DFT results

Sn2VSe5Te (P3m1) | rev-vdW-DF2 | ΔHf: -0.34 eV per atom
Ta3B2 (P4/mbm) | r²SCAN | ΔHf: -0.74 eV per atom
SnAgNi2 (F-43m) | r²SCAN | ΔHf: 0.15 eV per atom
Al2PAs (P-3m1) | HSE06 (remark: doubtful: it includes the strain energy of another functional's geometry) | ΔHf: -0.37 eV per atom
Au3Ca4Sb (I4/mmm) | PBEsol | ΔHf: -0.81 eV per atom
GaMoZrC (P3m1) | r²SCAN+rVV10 | ΔHf: -0.53 eV per atom
LaCoSi2 (Cmcm) | HSE06 (remark: doubtful: it includes the strain energy of another functional's geometry) | ΔHf: -0.68 eV per atom
SnCa6SiO2 (P4/mmm) | SevenNet-l3i5 (machine-learned potential) | ΔHf: -1.55 eV per atom
Cu2Ag2Rh3 (I4mm) | optB88-vdW | ΔHf: 0.12 eV per atom
AuCuY2Mg3 (C2), C2 atomic arrangement | SevenNet-l3i5 (machine-learned potential) | ΔHf: -0.33 eV per atom
Ni6PtPd (P-6m2), ferromagnetic | RPA@PBEsol (remark: doubtful: it includes the strain energy of another functional's geometry) | ΔHf: -0.02 eV per atom
HgCdTl4Si2Te8 (P-42m) | PBEsol | ΔHf: -0.21 eV per atom